Computed values

RPBE//rev-vdW-DF2 run on elementary step CH2NH* + * → CH2N* + H* on Mo(110) finished: activation barrier from the adsorbed reactant = 0.96 eV, energy of the transition state relative to the gas-phase reactant = -0.81 eV
optB88-vdW//rev-vdW-DF2 run on *AlH3 → *AlH2 + *H on the Al/Ir-terminated IrAl(110) facet (remark: the same calculation in rev-vdW-DF2 missed its lab check; a bond is so stretched that an adsorbate may be little more than its pieces) finished: activation barrier from the adsorbed reactant = 0.14 eV